Calculated properties

Within r²SCAN, an O atom (bonded to 2 In and 1 Ga; 3.45 Å from the defect) at an O vacancy (charge +2; the missing O was bonded to 3 Ga; nearest metals Ga at 2.2 Å, Ga at 2.2 Å, Ga at 2.8 Å, Ga at 2.9 Å and Ga at 3.5 Å) in amorphous indium-gallium oxide (1:1 In:Ga) (remark: such values missed their lab check; a learned potential made the glass) is found to have a nuclear quadrupole coupling constant C_Q of ¹⁷O of 6.16 MHz and a quadrupolar asymmetry parameter ηQ of 0.18.
Within r²SCAN, an O atom (bonded to 1 In, 1 Ga and 1 Zn; 3.48 Å from the defect) at an O vacancy holding one H (charge -1; as H on metal; the missing O was bonded to 1 In, 1 Ga and 1 Zn; nearest metals Ga at 1.5 Å, Zn at 1.7 Å, In at 2.3 Å, Zn at 3.0 Å and Zn at 3.3 Å) in amorphous InGaZnO4 of low density (5.24 g/cm³) (remark: such values missed their lab check; a learned potential made the glass; it may ionize in a larger cell; metals trap two of the electrons, and in HSE06 such forms are almost never as stable as charge +1) is found to have a nuclear quadrupole coupling constant C_Q of ¹⁷O of 4.65 MHz and a quadrupolar asymmetry parameter ηQ of 0.64.